Calculated properties

- gaseous GeHI2, name: diiodogermyl radical: binary-encounter-Bethe (BEB) theory on Hartree-Fock orbitals with an ωB97M-V threshold (remark: not checked against measurements) electron-impact ionization rate coefficient (Maxwellian electrons, kT = 2 eV) 8e-16 m³/s, electron-impact ionization rate coefficient (Maxwellian electrons, kT = 3 eV) 5.6e-15 m³/s, electron-impact ionization rate coefficient (Maxwellian electrons, kT = 5 eV) 3.1e-14 m³/s, electron-impact ionization rate coefficient (Maxwellian electrons, kT = 10 eV) 1.3e-13 m³/s
- gaseous GaEt, name: ethylgallium: binary-encounter-Bethe (BEB) theory on Hartree-Fock orbitals with an ωB97M-V threshold (remark: not checked against measurements) electron-impact ionization rate coefficient (Maxwellian electrons, kT = 2 eV) 7.4e-16 m³/s, electron-impact ionization rate coefficient (Maxwellian electrons, kT = 3 eV) 3.9e-15 m³/s, electron-impact ionization rate coefficient (Maxwellian electrons, kT = 5 eV) 1.8e-14 m³/s, electron-impact ionization rate coefficient (Maxwellian electrons, kT = 10 eV) 7.7e-14 m³/s
- gaseous GeH(GeH3), name: (germyl)hydridogermanium: binary-encounter-Bethe (BEB) theory on Hartree-Fock orbitals with an ωB97M-V threshold (remark: not checked against measurements) electron-impact ionization rate coefficient (Maxwellian electrons, kT = 2 eV) 6e-16 m³/s, electron-impact ionization rate coefficient (Maxwellian electrons, kT = 3 eV) 3.9e-15 m³/s, electron-impact ionization rate coefficient (Maxwellian electrons, kT = 5 eV) 2e-14 m³/s, electron-impact ionization rate coefficient (Maxwellian electrons, kT = 10 eV) 8.6e-14 m³/s
- gaseous Al(allyl), name: (allyl)aluminium: binary-encounter-Bethe (BEB) theory on Hartree-Fock orbitals with an ωB97M-V threshold (remark: not checked against measurements) electron-impact ionization rate coefficient (Maxwellian electrons, kT = 2 eV) 1e-15 m³/s, electron-impact ionization rate coefficient (Maxwellian electrons, kT = 3 eV) 5.5e-15 m³/s, electron-impact ionization rate coefficient (Maxwellian electrons, kT = 5 eV) 2.5e-14 m³/s, electron-impact ionization rate coefficient (Maxwellian electrons, kT = 10 eV) 1e-13 m³/s
- gaseous IrCp(CO)(py), name: carbonyl(cyclopentadienyl)(pyridine)iridium: binary-encounter-Bethe (BEB) theory on Hartree-Fock orbitals with an ωB97M-V threshold (remark: not checked against measurements; Hartree-Fock's electronic state may differ from DFT's) electron-impact ionization rate coefficient (Maxwellian electrons, kT = 2 eV) 2.4e-15 m³/s, electron-impact ionization rate coefficient (Maxwellian electrons, kT = 3 eV) 1.2e-14 m³/s, electron-impact ionization rate coefficient (Maxwellian electrons, kT = 5 eV) 5.5e-14 m³/s, electron-impact ionization rate coefficient (Maxwellian electrons, kT = 10 eV) 2.4e-13 m³/s
- gaseous InF(NH2)2, name: diamidofluoroindium: binary-encounter-Bethe (BEB) theory on Hartree-Fock orbitals with an ωB97M-V threshold (remark: not checked against measurements) electron-impact ionization rate coefficient (Maxwellian electrons, kT = 2 eV) 1.7e-16 m³/s, electron-impact ionization rate coefficient (Maxwellian electrons, kT = 3 eV) 1.4e-15 m³/s, electron-impact ionization rate coefficient (Maxwellian electrons, kT = 5 eV) 9.8e-15 m³/s, electron-impact ionization rate coefficient (Maxwellian electrons, kT = 10 eV) 5.5e-14 m³/s
- gaseous WOCl4, name: tetrachlorooxotungsten: binary-encounter-Bethe (BEB) theory on Hartree-Fock orbitals with an ωB97M-V threshold (remark: not checked against measurements; Hartree-Fock's electronic state may differ from DFT's) electron-impact ionization rate coefficient (Maxwellian electrons, kT = 2 eV) 1.7e-16 m³/s, electron-impact ionization rate coefficient (Maxwellian electrons, kT = 3 eV) 1.9e-15 m³/s, electron-impact ionization rate coefficient (Maxwellian electrons, kT = 5 eV) 1.6e-14 m³/s, electron-impact ionization rate coefficient (Maxwellian electrons, kT = 10 eV) 9.9e-14 m³/s
- gaseous PMe2(OSiMe3), name: dimethyl(trimethylsiloxy)phosphine: binary-encounter-Bethe (BEB) theory on Hartree-Fock orbitals with an ωB97M-V threshold (remark: not checked against measurements) electron-impact ionization rate coefficient (Maxwellian electrons, kT = 2 eV) 5.9e-16 m³/s, electron-impact ionization rate coefficient (Maxwellian electrons, kT = 3 eV) 4.3e-15 m³/s, electron-impact ionization rate coefficient (Maxwellian electrons, kT = 5 eV) 2.8e-14 m³/s, electron-impact ionization rate coefficient (Maxwellian electrons, kT = 10 eV) 1.5e-13 m³/s
- gaseous ZnMe2(NMe3), name: dimethyl(trimethylamine)zinc: binary-encounter-Bethe (BEB) theory on Hartree-Fock orbitals with an ωB97M-V threshold (remark: not checked against measurements) electron-impact ionization rate coefficient (Maxwellian electrons, kT = 2 eV) 5.1e-16 m³/s, electron-impact ionization rate coefficient (Maxwellian electrons, kT = 3 eV) 3.7e-15 m³/s, electron-impact ionization rate coefficient (Maxwellian electrons, kT = 5 eV) 2.4e-14 m³/s, electron-impact ionization rate coefficient (Maxwellian electrons, kT = 10 eV) 1.3e-13 m³/s
- gaseous Ir(iPr-amd)(CO), name: carbonyl(N,N'-diisopropylacetamidinato)iridium: binary-encounter-Bethe (BEB) theory on Hartree-Fock orbitals with an ωB97M-V threshold (remark: not checked against measurements; Hartree-Fock's electronic state may differ from DFT's) electron-impact ionization rate coefficient (Maxwellian electrons, kT = 2 eV) 1.4e-15 m³/s, electron-impact ionization rate coefficient (Maxwellian electrons, kT = 3 eV) 8.4e-15 m³/s, electron-impact ionization rate coefficient (Maxwellian electrons, kT = 5 eV) 4.6e-14 m³/s, electron-impact ionization rate coefficient (Maxwellian electrons, kT = 10 eV) 2.3e-13 m³/s
- gaseous Mo(C2H4)(CO)3, name: tricarbonyl(ethylene)molybdenum: binary-encounter-Bethe (BEB) theory on Hartree-Fock orbitals with an ωB97M-V threshold (remark: not checked against measurements; Hartree-Fock's electronic state may differ from DFT's) electron-impact ionization rate coefficient (Maxwellian electrons, kT = 2 eV) 9.8e-16 m³/s, electron-impact ionization rate coefficient (Maxwellian electrons, kT = 3 eV) 5.5e-15 m³/s, electron-impact ionization rate coefficient (Maxwellian electrons, kT = 5 eV) 2.8e-14 m³/s, electron-impact ionization rate coefficient (Maxwellian electrons, kT = 10 eV) 1.3e-13 m³/s
- gaseous ZnMe(CH2tBu), name: methyl(neopentyl)zinc: binary-encounter-Bethe (BEB) theory on Hartree-Fock orbitals with an ωB97M-V threshold (remark: not checked against measurements) electron-impact ionization rate coefficient (Maxwellian electrons, kT = 2 eV) 4.2e-16 m³/s, electron-impact ionization rate coefficient (Maxwellian electrons, kT = 3 eV) 3.4e-15 m³/s, electron-impact ionization rate coefficient (Maxwellian electrons, kT = 5 eV) 2.3e-14 m³/s, electron-impact ionization rate coefficient (Maxwellian electrons, kT = 10 eV) 1.3e-13 m³/s
- gaseous RuF2, name: ruthenium difluoride: binary-encounter-Bethe (BEB) theory on Hartree-Fock orbitals with an ωB97M-V threshold (remark: not checked against measurements; Hartree-Fock's electronic state may differ from DFT's) electron-impact ionization rate coefficient (Maxwellian electrons, kT = 2 eV) 4.8e-17 m³/s, electron-impact ionization rate coefficient (Maxwellian electrons, kT = 3 eV) 5.3e-16 m³/s, electron-impact ionization rate coefficient (Maxwellian electrons, kT = 5 eV) 4.6e-15 m³/s, electron-impact ionization rate coefficient (Maxwellian electrons, kT = 10 eV) 3.1e-14 m³/s
- gaseous RuF3(OH), name: trifluoro(hydroxo)ruthenium: binary-encounter-Bethe (BEB) theory on Hartree-Fock orbitals with an ωB97M-V threshold (remark: not checked against measurements; its ionization threshold is unsure; Hartree-Fock's electronic state may differ from DFT's; a ground state's spin is unsure) electron-impact ionization rate coefficient (Maxwellian electrons, kT = 2 eV) 2.2e-17 m³/s, electron-impact ionization rate coefficient (Maxwellian electrons, kT = 3 eV) 3.3e-16 m³/s, electron-impact ionization rate coefficient (Maxwellian electrons, kT = 5 eV) 3.8e-15 m³/s, electron-impact ionization rate coefficient (Maxwellian electrons, kT = 10 eV) 3.2e-14 m³/s
- gaseous Rh(PF3)3, name: tris(trifluorophosphine)rhodium: binary-encounter-Bethe (BEB) theory on Hartree-Fock orbitals with an ωB97M-V threshold (remark: not checked against measurements; Hartree-Fock's electronic state may differ from DFT's) electron-impact ionization rate coefficient (Maxwellian electrons, kT = 2 eV) 2.8e-16 m³/s, electron-impact ionization rate coefficient (Maxwellian electrons, kT = 3 eV) 2.1e-15 m³/s, electron-impact ionization rate coefficient (Maxwellian electrons, kT = 5 eV) 1.5e-14 m³/s, electron-impact ionization rate coefficient (Maxwellian electrons, kT = 10 eV) 9.1e-14 m³/s
- gaseous BrF5, name: bromine pentafluoride: binary-encounter-Bethe (BEB) theory on Hartree-Fock orbitals with an ωB97M-V threshold (remark: not checked against measurements) electron-impact ionization rate coefficient (Maxwellian electrons, kT = 2 eV) 1e-17 m³/s, electron-impact ionization rate coefficient (Maxwellian electrons, kT = 3 eV) 1.9e-16 m³/s, electron-impact ionization rate coefficient (Maxwellian electrons, kT = 5 eV) 2.5e-15 m³/s, electron-impact ionization rate coefficient (Maxwellian electrons, kT = 10 eV) 2.4e-14 m³/s
- gaseous pyrimidine: binary-encounter-Bethe (BEB) theory on Hartree-Fock orbitals with an ωB97M-V threshold (remark: not checked against measurements) electron-impact ionization rate coefficient (Maxwellian electrons, kT = 2 eV) 2.2e-16 m³/s, electron-impact ionization rate coefficient (Maxwellian electrons, kT = 3 eV) 1.9e-15 m³/s, electron-impact ionization rate coefficient (Maxwellian electrons, kT = 5 eV) 1.3e-14 m³/s, electron-impact ionization rate coefficient (Maxwellian electrons, kT = 10 eV) 6.9e-14 m³/s
- gaseous In(iPr-fmd)2, name: bis(N,N'-diisopropylformamidinato)indium: binary-encounter-Bethe (BEB) theory on Hartree-Fock orbitals with an ωB97M-V threshold (remark: not checked against measurements) electron-impact ionization rate coefficient (Maxwellian electrons, kT = 2 eV) 1.7e-15 m³/s, electron-impact ionization rate coefficient (Maxwellian electrons, kT = 3 eV) 1e-14 m³/s, electron-impact ionization rate coefficient (Maxwellian electrons, kT = 5 eV) 6.1e-14 m³/s, electron-impact ionization rate coefficient (Maxwellian electrons, kT = 10 eV) 3.1e-13 m³/s
- gaseous Ni(PH3), name: (phosphine)nickel: binary-encounter-Bethe (BEB) theory on Hartree-Fock orbitals with an ωB97M-V threshold (remark: not checked against measurements; its ionization threshold is unsure; Hartree-Fock's electronic state may differ from DFT's) electron-impact ionization rate coefficient (Maxwellian electrons, kT = 2 eV) 7.4e-16 m³/s, electron-impact ionization rate coefficient (Maxwellian electrons, kT = 3 eV) 3.5e-15 m³/s, electron-impact ionization rate coefficient (Maxwellian electrons, kT = 5 eV) 1.6e-14 m³/s, electron-impact ionization rate coefficient (Maxwellian electrons, kT = 10 eV) 6.8e-14 m³/s
- gaseous ZnMe(NC4H8), name: methyl(pyrrolidino)zinc: binary-encounter-Bethe (BEB) theory on Hartree-Fock orbitals with an ωB97M-V threshold (remark: not checked against measurements) electron-impact ionization rate coefficient (Maxwellian electrons, kT = 2 eV) 7.2e-16 m³/s, electron-impact ionization rate coefficient (Maxwellian electrons, kT = 3 eV) 4.5e-15 m³/s, electron-impact ionization rate coefficient (Maxwellian electrons, kT = 5 eV) 2.5e-14 m³/s, electron-impact ionization rate coefficient (Maxwellian electrons, kT = 10 eV) 1.2e-13 m³/s
- gaseous SiCl3(OPh), name: trichloro(phenoxy)silane: binary-encounter-Bethe (BEB) theory on Hartree-Fock orbitals with an ωB97M-V threshold (remark: not checked against measurements) electron-impact ionization rate coefficient (Maxwellian electrons, kT = 2 eV) 5.1e-16 m³/s, electron-impact ionization rate coefficient (Maxwellian electrons, kT = 3 eV) 4.2e-15 m³/s, electron-impact ionization rate coefficient (Maxwellian electrons, kT = 5 eV) 2.8e-14 m³/s, electron-impact ionization rate coefficient (Maxwellian electrons, kT = 10 eV) 1.5e-13 m³/s
- gaseous MnO2F, name: fluorodioxomanganese: binary-encounter-Bethe (BEB) theory on Hartree-Fock orbitals with an ωB97M-V threshold (remark: not checked against measurements; its ionization threshold is unsure; Hartree-Fock's electronic state may differ from DFT's; a ground state's spin is unsure) electron-impact ionization rate coefficient (Maxwellian electrons, kT = 2 eV) 1.8e-17 m³/s, electron-impact ionization rate coefficient (Maxwellian electrons, kT = 3 eV) 2.7e-16 m³/s, electron-impact ionization rate coefficient (Maxwellian electrons, kT = 5 eV) 3e-15 m³/s, electron-impact ionization rate coefficient (Maxwellian electrons, kT = 10 eV) 2.3e-14 m³/s
- gaseous AlH2(iBu), name: dihydrido(isobutyl)aluminium: binary-encounter-Bethe (BEB) theory on Hartree-Fock orbitals with an ωB97M-V threshold (remark: not checked against measurements) electron-impact ionization rate coefficient (Maxwellian electrons, kT = 2 eV) 3.2e-16 m³/s, electron-impact ionization rate coefficient (Maxwellian electrons, kT = 3 eV) 2.8e-15 m³/s, electron-impact ionization rate coefficient (Maxwellian electrons, kT = 5 eV) 1.9e-14 m³/s, electron-impact ionization rate coefficient (Maxwellian electrons, kT = 10 eV) 1e-13 m³/s
- gaseous BMe2(OEt), name: ethoxydimethylborane: binary-encounter-Bethe (BEB) theory on Hartree-Fock orbitals with an ωB97M-V threshold (remark: not checked against measurements) electron-impact ionization rate coefficient (Maxwellian electrons, kT = 2 eV) 1.7e-16 m³/s, electron-impact ionization rate coefficient (Maxwellian electrons, kT = 3 eV) 1.7e-15 m³/s, electron-impact ionization rate coefficient (Maxwellian electrons, kT = 5 eV) 1.4e-14 m³/s, electron-impact ionization rate coefficient (Maxwellian electrons, kT = 10 eV) 8.6e-14 m³/s